Within mBEEF, Sr2Cr3As2O2 (I-4m2, no. 119) is found to have a magnetization M of 0.4 Bohr magnetons per atom. Within r2SCAN+rVV10, TaRu3Co2 (P-6m2, no. 187) is found to have a magnetization M of 0.7 Bohr magnetons per atom. Within BEEF-vdW, CoIrAg (I4mm, no. 107) (cell parameters taken from CoNiAg) is found to have a magnetization M of 0.7 Bohr magnetons per atom. CsCl-type CoFe was studied in r²SCAN, where its magnetization M equals 2.4 Bohr magnetons per atom. Experiment gives it a saturation moment per atom of 2.5 μB (ordered CsCl type, 298 K, atomically ordered, approximate value).